[rev-vdW-DF2] GeBi2Sb2Te7 (P-3m1): formation energy = -0.16 eV/atom
[PET-OMAD-S (machine-learned potential)] Al3PAs2 (P3m1, No. 156): lowest optical phonon at the zone centre (negative if imaginary) = 59.95 cm⁻¹
[DFT-PBEsol] diamond-cubic germanium: bulk modulus = 67 GPa [experiment: bulk modulus 77 GPa (experimental reference value)]
[DFT-PBEsol] Ag5AuIn2 (C222), +1.6% uniaxial strain along [010]: uniaxial stress, positive in tension = 1.016 GPa
[GW (G₀W₀@PBE)] ordered In0.5Al0.5P0.5As0.5 (Pmm2, No. 25), +1% strain applied along the [001] axis: calculated smallest direct gap = 1.778 eV
[DFT-PBE] InAsO4 (Cmmm): bulk modulus = 162 GPa
[DFT-PBEsol] tetragonal magnesium fluoride: lowest optical phonon at the zone centre (negative if imaginary) = 84.09 cm⁻¹, mean electronic relative permittivity = 2.033, long-wavelength refractive index (mean over directions) = 1.426, birefringence (extraordinary less ordinary index) = 0.014 [experiment: electronic permittivity 1.9 (rutile), refractive index 1.34 (polycrystal, at 5000 nm, pressed), size of the birefringence 0.012 (single crystal, green light, optically positive)]
[MACE-MPA-0 (machine-learned potential)] ordered Mg0.75Zn0.25S (P3m1, No. 156): formation energy = -1.26 eV/atom
[PBE+D3(BJ)] In2SbAsSeTe5 (Pm, No. 6), +2% (001) biaxial strain, out-of-plane dimension fixed (remark: doubtful): density of states within about 0.2 eV of the Fermi level = 0.245 states/eV per atom
[DFT-PBEsol] ScIn4GaN6 (C2/m, No. 12), (001) biaxial strain, ε = -1.6%: calculated band gap = 0.64 eV
[DFT-PBE] Cu6In3Al2GaO12 (P-31m, No. 162), (0001) biaxial strain, ε = -1% (remark: doubtful): mean in-plane stress, positive in tension = -2.147 GPa
[MACE-MPA-0 (machine-learned potential)] In2GaP3 (Cm, No. 8), P1 configuration: formation energy = -0.28 eV/atom